formula	symmetry	case	method	result
Nb2MnB2	P4/mbm	ISPIN = 1	TPSS	average DOS within approximately ±0.2 eV of the Fermi level 0.588 states/eV per atom
GeSi3O8	C2	under uniaxial strain of -0.5% in the [010] direction	RPBE	calculated band gap Eg 4.5 eV